compound & case & method & remark & result \\
\hline
amorphous In-Ga oxide (In:Ga = 1:1) & Ga atom (bonded to 6 O; 3.29 Å from the defect) at an O vacancy (charge 0; the missing O was bonded to 1 In and 2 Ga; nearest metals Ga at 1.6 Å, In at 1.6 Å, Ga at 2.7 Å, Ga at 3.0 Å and In at 3.2 Å) & r2SCAN meta-GGA & such values missed their lab check; a learned potential made the glass & ⁷¹Ga C_Q -11.3 MHz; asymmetry parameter of the nuclear quadrupole interaction 0.45 \\
amorphous InGaZnO4 (cooled at 270 K/ps) & Ga atom (bonded to 4 O at 1.80 to 1.92 Å), defect-free, quenched sample 5 & r2SCAN with semicore states & such values missed their lab check; a learned potential made the glass; the sign means little, as η is near 1 & ⁷¹Ga C_Q -17.4 MHz \\
amorphous In-Ga-Zn-O (In:Ga:Zn = 4:1:1) & Ga atom (bonded to 4 O; 3.23 Å from the defect) at interstitial H (charge -1; as a hydroxyl; nearest metals In at 2.4 Å, Zn at 2.6 Å, In at 2.8 Å, In at 2.8 Å and In at 3.1 Å) & HSE06 on r2SCAN geometries & such values missed their lab check; a learned potential made the glass; metals trap two of the electrons, and in HSE06 such forms are almost never as stable as charge +1; includes a lasting rearrangement of the glass & ⁷¹Ga C_Q 18.8 MHz \\
amorphous Ga$_{2}$O$_{3}$ (a-Ga$_{2}$O$_{3}$) & Ga atom (bonded to 5 O at 1.85 to 2.02 Å), defect-free, quenched sample 3 & LAK on r2SCAN geometries & such values missed their lab check; a learned potential made the glass & ⁷¹Ga C_Q -19.8 MHz \\
amorphous Ga-Zn oxide (Ga:Zn = 5:1) & Ga atom (bonded to 4 O; to 5 O without the defect; 3.00 Å from the defect) at interstitial H (charge -1; as H on metal; nearest metals Ga at 1.6 Å, Ga at 2.5 Å, Ga at 2.8 Å, Ga at 3.0 Å and Ga at 3.3 Å) & HSE06 on r2SCAN geometries & such values missed their lab check; a learned potential made the glass; usually not the lowest form at this charge & ⁷¹Ga C_Q 18.4 MHz \\
amorphous In-Ga-Zn oxide (In:Ga:Zn = 1:3:6) & Ga atom (bonded to 4 O; 3.98 Å from the defect) at an O vacancy (charge 0; the missing O was bonded to 1 Ga and 3 Zn; nearest metals Zn at 1.5 Å, Zn at 1.6 Å, Zn at 1.9 Å, Ga at 2.6 Å and Zn at 3.1 Å) & HSE06 on r2SCAN geometries & such values missed their lab check; a learned potential made the glass; includes a lasting rearrangement of the glass & ⁷¹Ga C_Q -18.4 MHz \\
amorphous In-Ga-Zn-O (In:Ga:Zn = 1:3:2) & Ga atom (bonded to 4 O; 3.38 Å from the defect) at interstitial H (charge +1; as a hydroxyl; nearest metals Ga at 2.3 Å, Zn at 2.4 Å, Ga at 3.3 Å, Zn at 3.3 Å and Zn at 3.4 Å) & LAK on r2SCAN geometries & such values missed their lab check; a learned potential made the glass & ⁷¹Ga C_Q 7.3 MHz \\
amorphous In-Ga-Zn-O (In:Ga:Zn = 2:1:1) & Ga atom (bonded to 4 O; 3.41 Å from the defect) at an O vacancy holding two H (charge 0; as two H on metals; the missing O was bonded to 1 In, 1 Ga and 2 Zn; nearest metals In at 1.9 Å, Ga at 2.0 Å, Zn at 2.1 Å, Zn at 2.2 Å and Zn at 3.6 Å) & HSE06 on r2SCAN geometries & such values missed their lab check; a learned potential made the glass & ⁷¹Ga C_Q -20.5 MHz \\
amorphous In-Ga-Zn oxide (In:Ga:Zn = 2:1:2) & Ga atom (bonded to 4 O; 2.59 Å from the defect) at interstitial H (charge -1; as a hydroxyl; nearest metals Zn at 2.5 Å, In at 2.6 Å, Ga at 2.6 Å, Zn at 2.6 Å and Zn at 2.7 Å) & HSE06 on r2SCAN geometries & such values missed their lab check; a learned potential made the glass; it may ionize in a larger cell; metals trap two of the electrons, and in HSE06 such forms are almost never as stable as charge +1; the sign means little, as η is near 1 & ⁷¹Ga C_Q -15.1 MHz \\